* aqueous complexation reaction [Zn(C3H4N2)(H2O)5]2+ + C3H4N2 = [Zn(C3H4N2)2(H2O)4]2+ + H2O, ligand, in any protonation state: imidazole: PBE0-D3(BJ)/SMD//B3LYP-D4 with 12 explicit outer waters (remark: the same calculation in ωB97M-V/SMD missed its lab check; the method's mean absolute error on like measurements is 2.2 log units) log₁₀ K_bind (25 °C) 3.4
* ligand exchange reaction [VF2(H2O)4]⁺ + F⁻ → [VF3(H2O)3] + H2O in water: ωB97M-V/C-PCM//B3LYP-D4 with no outer waters (remark: the same calculation in ωB97M-V/SMD missed its lab check) log₁₀ K_bind (25 °C) 21.3
* the aqueous equilibrium [Al(H2O)6]³⁺ + C5H7O2⁻ ⇌ [Al(C5H7O2)(H2O)4]²⁺ + 2 H2O, ligand, in any protonation state: acetylacetonate: r2SCAN-D4/SMD//B3LYP-D4 with no outer waters (remark: the same calculation in ωB97M-V/SMD missed its lab check; the method's mean absolute error on like measurements is 8.8 log units) log₁₀ K_bind (25 °C) 23.8
* complex formation step C2H3N3 + [Fe(H2O)6]³⁺ ⇌ [Fe(C2H3N3)(H2O)5]³⁺ + H2O in aqueous medium, ligand, in any protonation state: 1,2,3-triazole: ωB97M-V/C-PCM//B3LYP-D4 with no outer waters (remark: the same calculation in ωB97M-V/SMD missed its lab check) log₁₀ K_bind (25 °C) 4.0
* inner-sphere complexation of [InF(H2O)5]²⁺ with F⁻ in water to give [InF2(H2O)4]⁺ and H2O: PBE0-D3(BJ)/SMD//B3LYP-D4 with 12 explicit outer waters (remark: the same calculation in ωB97M-V/SMD missed its lab check; the method's mean absolute error on like measurements is 2.2 log units) log₁₀ K_bind (25 °C) 4.1
* [Ni(H2O)6]²⁺ + C7H4O3²⁻ = [Ni(C7H4O3)(H2O)4] + 2 H2O (aqueous), ligand, in any protonation state: salicylate: PBE0-D3(BJ)/SMD//B3LYP-D4 with no outer waters (remark: the same calculation in ωB97M-V/SMD missed its lab check; the method's mean absolute error on like measurements is 8.8 log units) log₁₀ K_bind (25 °C) 20.8
* binding of C6H4O2²⁻ to [Al(H2O)6]³⁺ in water to give [Al(C6H4O2)(H2O)4]⁺ and 2 H2O, ligand, in any protonation state: catecholate: r2SCAN-D4/SMD//B3LYP-D4 with no outer waters (remark: the same calculation in ωB97M-V/SMD missed its lab check; the method's mean absolute error on like measurements is 8.8 log units) log₁₀ K_bind (25 °C) 40.0
* reaction [PbCl3(H2O)]⁻ + Cl⁻ ⇌ [PbCl4]²⁻ + H2O in aqueous solution: ωB97M-V/SMD//B3LYP-D4 with 12 explicit outer waters (remark: this method missed its lab check; the method's mean absolute error on like measurements is 1.8 log units; a species may have a lower form) log₁₀ K_bind (25 °C) -0.1, standard Gibbs energy of reaction (Δ_rG°) at 25 °C 0.7 kJ/mol
* the aqueous equilibrium [Co(H2O)6]²⁺ + NH3 ⇌ [Co(NH3)(H2O)5]²⁺ + H2O: LC-ωPBE-D3(BJ)/SMD//B3LYP-D4 with no outer waters (remark: the same calculation in ωB97M-V/SMD missed its lab check; the method's mean absolute error on like measurements is 8.8 log units) log₁₀ K_bind (25 °C) 5.8
* formation of dissolved [Zn(C4H4O6)(H2O)5] from [Zn(H2O)6]²⁺ and C4H4O6²⁻ in water with release of H2O, ligand, in any protonation state: L-tartrate: ωB97M-V/SMD//B3LYP-D4 with no outer waters (remark: this method missed its lab check; the method's mean absolute error on like measurements is 8.1 log units) log₁₀ K_bind (25 °C) 8.5, standard Gibbs energy of reaction (Δ_rG°) at 25 °C -48.6 kJ/mol
* association of [Zn(NH3)5]²⁺ and NH3 yielding [Zn(NH3)6]²⁺ in aqueous medium: r2SCAN-D4/SMD//B3LYP-D4 with no outer waters (remark: the same calculation in ωB97M-V/SMD missed its lab check; the method's mean absolute error on like measurements is 8.8 log units) log₁₀ K_bind (25 °C) -1.1
* aqueous equilibrium [Co(H2O)6]²⁺ + C10H12N2O8⁴⁻ ⇌ [Co(C10H12N2O8)(H2O)]²⁻ + 5 H2O, ligand, in any protonation state: ethylenediaminetetraacetate: LC-ωPBE-D3(BJ)/SMD//B3LYP-D4 with no outer waters (remark: the same calculation in ωB97M-V/SMD missed its lab check; the method's mean absolute error on like measurements is 8.8 log units) log₁₀ K_bind (25 °C) 46.4